Q: What does r²SCAN+rVV10 give for Ir substituting for Ru in CaRuBN [P4/nmm] (12.5% Ir)?
A: The average DOS within approximately ±0.4 eV of the Fermi level is 0.453 states/eV per atom.

Q: What does HSE06 hybrid DFT give for the Nb_W defect (site 1 of 5) in GeSi9W5 [I4mm] (5% Nb doping)?
A: The average DOS within approximately ±0.4 eV of the Fermi level is 0.105 states/eV per atom.

Q: What does HSEsol give for Ba2Ge2RhRu [P-4m2]?
A: The average DOS within approximately ±0.4 eV of the Fermi level is 0.475 states/eV per atom.

Q: What does DFT (PBEsol) give for the V_Cu⁰ defect in BaCu2Si [R-3m] (32-atom supercell)?
A: The average DOS within approximately ±0.4 eV of the Fermi level is 0.463 states/eV per atom.

Q: What does HSE06 hybrid DFT give for CN7Ti7V [R3m]?
A: The average DOS within approximately ±0.4 eV of the Fermi level is 0.318 states/eV per atom.

Q: What does r2SCAN meta-GGA give for the V_P⁰ defect (site 2 of 2) in P6Sc5Zr [C2/m] (36-atom supercell)?
A: The average DOS within approximately ±0.4 eV of the Fermi level is 0.262 states/eV per atom.

Task: estimate the DFT (PBEsol) result for Al3LaNi2 [P6/mmm].
Answer: average DOS within approximately ±0.4 eV of the Fermi level 0.643 states/eV per atom

Task: estimate the DFT-LDA result for the H_i⁰ defect in GeRhY [Pnma] (24-atom supercell).
Answer: average DOS within approximately ±0.4 eV of the Fermi level 0.526 states/eV per atom

Q: What does DFT-LDA give for the Cd_In defect (next to 2 Hg and 4 Te) in HgIn2Te2 [P-1] (1 of 12 replaced)?
A: The average DOS within approximately ±0.4 eV of the Fermi level is 0.346 states/eV per atom.

Q: What does r²SCAN+D3(BJ)-ATM give for Al3MoTi4 [P4/mmm]?
A: The average DOS within approximately ±0.4 eV of the Fermi level is 0.760 states/eV per atom.

Q: What does r2SCAN meta-GGA give for the V_Y⁰ defect (site 2 of 3) in Ir2PbY5 [Fmmm] (32-atom supercell)?
A: The average DOS within approximately ±0.4 eV of the Fermi level is 0.830 states/eV per atom.

Q: What does WC give for MgFe2 [P63/mmc]?
A: The average DOS within approximately ±0.4 eV of the Fermi level is 0.957 states/eV per atom, the spin polarisation of the electronic states near the Fermi level is -29.22 % and the largest single-site spin moment (m_max) is 2.322 μB.

Q: What does r²SCAN+D3(BJ) give for HfSeTe [Cm]?
A: The average DOS within approximately ±0.4 eV of the Fermi level is 0.141 states/eV per atom.

Task: estimate the HSEsol result for Co2GeZn [P4/mmm].
Answer: average DOS within approximately ±0.4 eV of the Fermi level 0.367 states/eV per atom

Q: What does BLYP give for P substituting for N (3-fold site) in Ca3TaNb3N8 [R-3m] (12.5% P)?
A: The average DOS within approximately ±0.4 eV of the Fermi level is 0.284 states/eV per atom.

Q: What does BEEF-vdW give for a neutral As vacancy (next to 3 Mo and 1 Nb) in MoNbAs3 [C2/m] (30-atom cell)?
A: The average DOS within approximately ±0.4 eV of the Fermi level is 0.520 states/eV per atom.